Simulation summary

MACE-MPA-0 (machine-learned potential) predicts that CsRb3C4O4 (Amm2) (remark: doubtful: the cell and its end members may not have kept one structure) has a formation energy referenced to the I4/mmm phases of CsCO and RbCO of 6.657 meV atom⁻¹.